## NaCl (space group R3m)
PBEsol+D3 results
electron effective mass: 0.48 electron masses

## ScInGaAlAs₄ (space group Pm, No. 6), at 0.5 gigapascals
PBEsol results
electron effective mass: 0.09 electron masses

## inverse spinel Mg2TiO4 (space group Imma), +1.5% biaxial strain in the (001) plane
PBEsol results
electron effective mass: 1.53 electron masses

## Ti₂I₅Br (space group Cm, No. 8)
HSE06 results
electron effective mass: 1.63 electron masses

## ZnAg₂C₂O₆ (space group P3̄, No. 147)
r2SCAN+rVV10 results
electron effective mass: 0.60 electron masses

## lonsdaleite (C) (space group P63/mmc)
PBEsol results
electron effective mass: 0.37 electron masses
observed: C (diamond, Fd-3m): electron mass = 0.386 m_e (single crystal, conductivity, time-resolved cyclotron resonance)

## MgSnS₂ (space group P4/nmm, No. 129)
PBEsol results
electron effective mass: 3.67 electron masses

## orthorhombic LaLuO₃, biaxially strained by -2.4% in the (100) plane
r2SCAN results
remark: doubtful
electron effective mass: 2.03 electron masses

## Zn₂Hf₇O₁₆ (space group R3̄, No. 148)
PBEsol results
electron effective mass: 0.50 electron masses

## YGaF₆ (space group Fm3̄m, No. 225)
LDA results
electron effective mass: 0.60 electron masses

## In₂ZrSnF₁₀ (space group C2/m, No. 12)
r2SCAN results
remark: doubtful
electron effective mass: 1.00 electron masses

## Sn₃PtS₈ (space group P3̄m1, No. 164)
r2SCAN+D3(BJ) results
electron effective mass: 0.54 electron masses

## LiNi2IO6 (space group R3)
r2SCAN results
electron effective mass: 0.61 electron masses

## Pb2ZnHgTe4 (space group Cmmm)
r2SCAN results
remark: doubtful: the gap is so narrow that the bands may be inverted
electron effective mass: 0.18 electron masses

## SiSn (space group I4̄, No. 82)
MS2 results
electron effective mass: 0.26 electron masses

## SrCuSeF (space group P4/nmm, No. 129), lattice fixed to that of SrCuSF
LDA results
electron effective mass: 0.26 electron masses